Simulation summary

| Crystal | Method | Framework energy relative to the quartz phase [kJ/mol per T] |
|---|---|---|
| SiO2 molecular sieve with the ATO structure at 8 bar and 310 K | PBE-D3(BJ) | 8.5 |
| cancrinite-type SiGeO4 at 6 bar and 342 K | PBE-D3(BJ) | 16.9 |
| cancrinite-type AlPO4 at 6 bar and 340 K | PBE-D3(BJ) | 10.4 |
| BPO4 (ATS topology) at T = 400 K and p = 2 bar | PBE-D3(BJ) | 2.84 |
| AlAsO4 molecular sieve with the ATO structure at 4 bar and 330 K | PBE-D3(BJ) | 10.9 |